First-principles data

We ran r2SCAN with HSE06 band edges on the point defect S_Zn in Mg2ZnS3 [#9] and found that its (-/2-) CTL above the VBM is 2.51 eV and its (-/2-) CTL below the CBM is 1.59 eV.
We ran r2SCAN+rVV10 with HSE06 band edges on the point defect F_S in titanium disulfide (TiS2) [#166] (growth conditions most conducive to defect formation) and found that its energy of defect formation with the Fermi level at the gap centre is 0.50 eV.
When Pd5SnAs(112) surface [#123] (terminated by 2 Pd, with PdSnAs beneath) is calculated with DFT-r2SCAN, the outward displacement of the outermost Pd atoms relative to the slab centre is -0.11 Å.
When the Cl_O–Sn_Zn complex in zincite (zinc oxide) is calculated with DFT-r2SCAN, the lowest obtained energy ΔE_min at 3.23 Å defect spacing and charge +3, measured from the closest-pair configuration is -0.39 eV, the lowest obtained energy ΔE_min at 3.79 Å defect spacing and charge +3, measured from the closest-pair configuration is -0.50 eV and the lowest obtained energy ΔE_min at 4.57 Å defect spacing and charge +3, measured from the closest-pair configuration is -0.55 eV.
We ran DFT-HSE06 on the point defect Mg_i in Sr2MgSb2 [#36] (remark: further charges may be stable) and found that its (2+/+) CTL above the VBM is 1.28 eV, its (2+/+) CTL below the CBM is 0.08 eV, its (+/0) CTL above the VBM is 1.34 eV and its (+/0) CTL below the CBM is 0.02 eV.
When BiScS2(10-11) surface [#166] (terminated by a half layer of Bi, with S beneath) is calculated with DFT-r2SCAN, the outward displacement of the outermost Bi atoms relative to the slab centre is -0.81 Å.
We ran r2SCAN+rVV10 with HSE06 band edges on O vacancy in TmOI [P4/nmm] (remark: further charges may be stable; 4f levels left out) and found that its (2+/+) CTL above the VBM is 1.40 eV, its (2+/+) CTL below the CBM is 2.87 eV, its (+/0) CTL above the VBM is 2.46 eV and its (+/0) CTL below the CBM is 1.81 eV.
We ran r2SCAN+rVV10 with HSE06 band edges on the point defect Si_Al in aluminum selenide (Al2Se3) [#9] (4a site (0, 0.08, 0), most favorable growth conditions for the defect) and found that its energy of defect formation with the Fermi level at the gap centre is 0.91 eV.
We ran DFT-HSE06 on the point defect V_Sb in orthorhombic BiSbSe3 [#62] (remark: further charges may be stable) and found that its (+/3-) CTL above the VBM is 0.74 eV and its (+/3-) CTL below the CBM is 0.60 eV.
We ran r2SCAN+rVV10 with HSE06 band edges on Ge vacancy in AgInGeTe4 [I-4] (remark: further charges may be stable) and found that its (2+/0) CTL above the VBM is 0.42 eV, its (2+/0) CTL below the CBM is 0.92 eV, its (0/-) CTL above the VBM is 0.74 eV, its (0/-) CTL below the CBM is 0.60 eV, its (-/2-) CTL above the VBM is 0.81 eV and its (-/2-) CTL below the CBM is 0.54 eV.
When NaCl-type lanthanum monotelluride(111) surface (terminated by a half layer of La, with Te beneath) is calculated with r2SCAN+rVV10, the outward displacement of the outermost La atoms relative to the slab centre is -0.46 Å.
When La4Zr3O12 [#1] is calculated with DFT-r2SCAN, the enthalpy of formation is -3.72 eV atom⁻¹.
When the (001) surface of Rb2WO4 [C2/m] (ending in 2 O over W, from the bulk band edges) is calculated with DFT-r2SCAN, the ionisation energy is 7.20 eV.
When the point defect Se_As in AgAl3As2Se2 [#115] (growth conditions most conducive to defect formation) is calculated with r2SCAN with HSE06 band edges, the energy of defect formation with the Fermi level at the gap centre is 0.64 eV.
When Na2CeI6 [R-3] is calculated with r2SCAN+rVV10, the electron affinity of an isolated layer is 5.94 eV, the monolayer thickness t (top to bottom atomic plane) is 3.56 Å, the single-layer strain on separation from the parent crystal is 0.0 %, the stacking period per layer in the parent crystal is 6.91 Å and the shortest distance between atoms in adjacent layers is 4.19 Å.
We ran r2SCAN with HSE06 band edges on the point defect O_Cl in AgBiSCl2 [#63] (growth conditions most conducive to defect formation) (remark: further charges may be stable) and found that its formation energy in the -1 charge state with the Fermi level at the valence band maximum is 1.89 eV.
We ran DFT-r2SCAN on the (010) surface of lithium gallate (LiGaO2) [#33] (LiGaO2-terminated, with LiGaO2 beneath) and found that its surface energy σ is 1.41 J m⁻².
When the point defect Zn_i in KZn4P3 [#166] (growth conditions most conducive to defect formation) is calculated with r2SCAN with HSE06 band edges (remark: further charges may be stable), the energy of defect formation with the Fermi level at the gap centre is 1.85 eV.
When the point defect V_N in C6H4CsNO3 [#14] is calculated with DFT-HSE06, the (+/0) CTL above the VBM is 1.31 eV, the (+/0) CTL below the CBM is 2.47 eV, the (0/-) CTL above the VBM is 2.82 eV and the (0/-) CTL below the CBM is 0.96 eV.
We ran r2SCAN with HSE06 band edges on tricalcium tungstate (Ca3WO6) [#148] (remark: only lower bounds) and found that its p-type Fermi-level pinning energy relative to the valence band maximum is 1.10 eV and its n-type doping limit below the CBM is -0.04 eV.
We ran r2SCAN+rVV10 on Ba2BiAlS5(010) surface [#36] (S-terminated, with Bi beneath) and found that its outward displacement of the outermost S atoms relative to the slab centre is -0.10 Å.
We ran DFT-r2SCAN on SrZr(BO3)2(01-12) surface [#148] (O-terminated, with B, O, O and SrZr beneath) and found that its outward displacement of the outermost O atoms relative to the slab centre is -1.87 Å.
We ran DFT-r2SCAN on the (100) surface of tetragonal SrTiO3 [I4/mcm] (ending in O over SrTiO) and found that its surface energy σ is 1.23 J m⁻².
When a dilute Si solute in Nb3VS6 [P6322] is calculated with DFT-r2SCAN (remark: it replaces V), the dissolution energy at saturation is 1.11 eV and the volume change of the host lattice is 2.5 Å³ per solute atom.